compound, case, theory, remark, result
Sb_2/1T-PtSe2 (monolayer), not reacted with the substrate, r²SCAN+rVV10, this method missed its lab check, energy of the heaped or upright form less the flat-lying form 0.22 eV
otherwise clean Si(001)-2×1, "reaction SiHCl2* → SiCl2* + H* (decomposition of an adsorbed fragment; the group's H moves to a surface Si atom that is three or more bonds from its site, and its Si atom bonds to a surface Si atom that is two bonds from its site) at the two atoms of one dimer (Si-SiHCl2 and Si-H), 2.36 nm² cell", HSE06-D3(BJ)//r²SCAN+rVV10, r2SCAN+rVV10 missed its lab check on barriers; a lower path may exist; the reference surface relaxed to a lower form, activation barrier 1.54 eV
"α-In2Se3-type monolayer AlGaSe3 (Se-Al-Se-Ga-Se, bottom to top)", relaxed from a polar seed structure with metal-anion tetrahedra below and octahedra above, r²SCAN+rVV10, not checked against measurements; another form is lower than the polar one, shortest Al-Se distance (Al with 4 neighbors) 2.30 Å; longest Al-Se distance (Al with 4 neighbors) 2.44 Å; shortest Ga-Se distance (Ga with 6 neighbors) 2.50 Å; longest Ga-Se distance (Ga with 6 neighbors) 2.72 Å
O interstitial near the amorphous HfO2/amorphous InGaZn4O7 interface, "on the a-InGaZn4O7 side, 1.0 Å from interface 2, bonds: 2 O at charge +2, 2 Hf and 1 Zn at charge -2", HSE06, one site in one model; includes a wider rearrangement of the stack; the defect moves or rebonds away from this site; not converged with the cell's size; its depth differs with its charge; this method missed its lab check, effective correlation energy U (charge -1) -1.12 eV
amorphous indium zinc oxide with an atomic In:Zn ratio of 5:1, "O atom (bonded to 4 In at 2.06 to 2.32 Å), defect-free, melt-quenched sample 4", r2SCAN, such values missed their lab check; a learned potential made the glass, quadrupole coupling C_Q of ¹⁷O -1.97 MHz; field-gradient asymmetry η 0.56
near-interface oxygen interstitial in SiO2/4H-SiC(11-20), "amorphous SiO2 layer, 1.0 Å away from interface 2, bonded to 2 silicon atom(s) when the charge is +2 and 2 when it is -2", TASK, one site in one model; includes a wider rearrangement of the stack; the defect moves or rebonds away from this site; its depth differs with its charge; the same calculation in HSE06 missed its lab check, effective correlation energy U (charge +1) 1.09 eV
"third intermediate in the aqueous cleavage of the Si-Si bond of SiH2-Si on an edge of a ten-atom cage cut from silicon and capped with H, as on a (100) face (a cluster model of silicon) by NH2O⁻", "3 further explicit waters, etchant at 1 mol/L, associative path; at this point: with the bond broken and a new group on the center", B3LYP-D4/C-PCM, -, Si-Si distance (bond to the leaving group) 4.811 Å
GaAlAs2 (space group P-4m2) in which Zn replaces 6.25% of the Ga atoms (6.8×10²⁰ cm⁻³), "ordered alloy supercell, periodic charge-neutral doping, pristine r2SCAN lattice constants, SOC not included", r2SCAN, the same calculation in HSE06 missed its lab check, optical effective mass along c (undoped host with as many holes in rigid bands) 0.482 m_e; optical effective mass perpendicular to c (undoped host with as many holes in rigid bands) 0.485 m_e